First-principles data

Formula	System	Theory	Remark	Result
clean Cu(111)	surface Cu atom (bonded to 9 Cu, and to Cl of the adsorbate; level with the adsorbate-free surface's top heavy atom; one of 4 alike) beside intact adsorbed WCl5, coverage 1.14 per nm²	PBEsol ΔSCF on r2SCAN+rVV10 geometries	its lab check passed, but had no case like this; may be in another magnetic state	binding energy of the Cu 2p3/2 photoemission line (zero at the Fermi level, calibrated using one measured line) 932.35 eV; binding energy offset of the copper 2p3/2 photoemission peak from the substrate's own peak -0.46 eV
bare (111) face of Cu2O	surface Cu atom (bonded to O, and to Cl of the adsorbate; 0.8 Å below the adsorbate-free surface's top heavy atom; one of 2 alike) beside reacted Si2Cl6 (split into Cl4Si2 (on Cu and O) and 2 × Cl (on Cu)), coverage 0.81 per nm²	r2SCAN ΔSCF on r2SCAN+rVV10 geometries	its lab check passed, but had no case like this; another termination may be more stable; the surface is metastable, as it has a lower form; its calibration, in a metal, may not carry over; other products may be lower; less sure for a transition metal in a compound	BE(Cu 2p3/2) relative to E_vac of the surface prior to adsorption (single-line experimental calibration) 937.48 eV